First-principles data

| compound | space group | theory | remark | result |
|---|---|---|---|---|
| Pt3Cu2 | P-3m1, trigonal | EAM (force field) | - | elastic tensor component C44 43.83 GPa; ν_H 0.426; longitudinal wave velocity of the polycrystalline aggregate 3.803 km s⁻¹; transverse acoustic velocity v_T in polycrystalline form 1.362 km s⁻¹; Debye characteristic temperature from elastic data 191.7 K |
| InAgPdBa | R3m, rhombohedral | DFT-HSE06 | without LO-TO splitting | maximum zone-center phonon frequency (no LO-TO splitting) 156 cm⁻¹ |